First-principles data

galena (lead sulfide), (001)-oriented surface, slab thickness = 5.9 Å by PW91 (remark: doubtful: it includes the strain energy of another functional's geometry) => surface energy γ 0.11 J/m2
CsKNO8Br [F222] by GGA-PBE => cell volume per atom 18.6 A^3/atom